Q: What does DFT-HSE06 give for Be₂Zn₂Te₃S (space group Cm) (remark: doubtful: it includes the strain energy of another functional's geometry)?
A: The energy of mixing ΔE_mix (reference states: BeZnS₂ and BeZnTe₂, both in space group Cm) is 65.11 meV per atom.